formula; space group; system; functional; remark; result
monoclinic HfO2; P21/c; S on O's site next to W on Hf's site; DFT (r2SCAN); "S_O–W_Hf(+8) may not be converged; the host may rearrange around S_O–W_Hf(+8); the host may rearrange around S_O(+6); S_O(+6) may not be converged; a level of S_O–W_Hf may be missing"; binding energy of the complex for S(O) (q = +6) + W(Hf) (q = +2) → (S(O)–W(Hf)) (q = +8) (> 0 is attractive) -1.95 eV
cubic yttrium(III) oxide; Ia-3, #206; defect pair of an oxygen vacancy and an yttrium vacancy; DFT (r2SCAN); the host may rearrange around v_O–v_Y(+2); binding energy of the complex for V(O) (q = +2) + V(Y) (q = 0) → (V(O)–V(Y)) (q = +2) (> 0 is attractive) 1.60 eV